Calculated properties

HfH(NH)Cl adsorbed on the Hf/N termination of HfN(100); rev-vdW-DF2; shortest Hf–N bond length between adsorbate and surface 2.11 Å; shortest Hf(adsorbate)–Hf(surface) bond length 3.05 Å; shortest Cl–Hf bond length between adsorbate and surface 2.70 Å; shortest H–Hf bond length between adsorbate and surface 2.01 Å; shortest N–Hf bond length between adsorbate and surface 2.18 Å; Hf–Cl bond distance in the adsorbate 2.54 Å
Hf(NMe2)4 adsorbed on AlN(10-10), with one NH2 on each top Al and one H on each top N, molecularly adsorbed at 1.08 per nm²; r²SCAN+rVV10; shortest bond from adsorbate Hf to surface N 2.64 Å; closest H···N hydrogen-bonding contact, surface N-H as donor 2.14 Å; maximum adsorption-induced Hf–N bond length change 0.046 Å